DFT results

monoclinic hafnium(IV) oxide (P21/c), Sc(Hf)-Sc(Hf), charge -1, spin 1/2, about C1 symmetry, nucleus: O with 2 Hf at 2.02 to 2.11 Å and 1 Sc at 2.06 Å, 2.77 Å from the atom with the most spin / r2SCAN on HSE06 geometries (remark: this charge is never the stable one; in a test radical the isotropic part was over 25% off the all-electron value) / isotropic ¹⁷O HFCC -8.53 MHz / ¹⁷O anisotropic hfi parameter (A∥ − a)/2 -7.46 MHz